DFT results

formula & symmetry & system & theory & remark & result \\
\hline
NbMo$_{8}$ intermetallic & I4/mmm & +1% biaxial strain in the (001) plane, other dimensions held & MACE-MPA-0 (machine-learned potential) & - & E$_{strained}$ − E$_{unstrained}$ 6.988 meV atom⁻¹; mean in-plane normal stress in the tension-positive convention 6.825 GPa \\
aluminum gallium lead bromide (AlGaPbBr$_{6}$) & R3 & -0.5% uniaxial strain along [11-20] & rev-vdW-DF2 & - & mean atomic volume 33 Å³/atom \\
Nb$_{5}$MoCo$_{4}$ intermetallic & P4/mmm & -0.5% biaxial strain in the (001) plane & PET-OMat-S (machine-learned potential) & doubtful: it relaxed to a cell whose proportions differ from the given one's by over 8% & mean atomic volume 15 Å³/atom \\
InGa$_{4}$P$_{4}$Sb & Imm2 & +2% biaxial strain in the (001) plane, other dimensions held & r2SCAN & - & calculated min. direct gap 0.347 eV \\
WCoFe$_{6}$ intermetallic & Fmmm & - & PBEsol & doubtful & ΔE$_{f}$ 0.1 eV/atom \\
W$_{3}$Pb intermetallic & Pm$\bar{3}$n & +0.5% biaxial strain in the (111) plane & PBEsol & - & DOS within ~0.2 eV of E$_{F}$ 0.569 states/eV per atom; E$_{strained}$ − E$_{unstrained}$ 0.711 meV atom⁻¹; mean in-plane normal stress in the tension-positive convention 1.401 GPa \\
MgZn$_{7}$S$_{5}$Se$_{3}$ & P3m1 & - & r2SCAN & - & electron band mass 0.18 m0 \\
manganese rhenium boride (MnReB$_{8}$) & P2/m & - & SCAN+rVV10 & - & magnetic moment 0.1 Bohr magnetons per atom \\